DFT results

interstitial H at the coincidence interface of Al3Sc(111) with two sheets of graphene, one solute atom in 0.87 nm², cells matched 3:16 at the surfaces, in-plane twist 30°, graphene strains 1.8% and 1.8% by r2SCAN+rVV10 (remark: not checked against measurements; an idealized interface, with no sites tried inside the graphene) → lowest segregation energy relative to an interstitial site in bulk Al3Sc (negative = favored) -1.22 eV
interstitial C at the coincidence interface of Al3Sc(111) with Ru(0001), one solute atom per 0.87 nm², matched at 3:13 surface cells, rotated by 16.1°, Ru strained by 2.7% and 2.7% by RPBE (remark: not checked against measurements; an idealized interface, with no sites tried inside the Ru) → lowest segregation energy relative to an interstitial site in bulk Al3Sc (negative = favored) -0.45 eV
interstitial N at the coincidence interface of Al3Sc(111) with N-terminated TiN(111), one impurity atom per 0.87 nm², near-coincidence match of 1:4 surface cells, in-plane rotation 0°, misfit accommodated by straining TiN -3.4% and -3.4% by RPBE (remark: not checked against measurements; an idealized interface, with no sites tried inside the TiN) → lowest segregation energy relative to an interstitial site in bulk Al3Sc (negative = favored) -0.18 eV
interstitial B at the Σ3 (112)[1-10] symmetric tilt grain boundary in L12 Al3Sc, one solute atom per 1.64 nm² by RPBE (remark: not checked against measurements) → lowest segregation energy relative to an interstitial site in bulk Al3Sc (negative = favored) -1.00 eV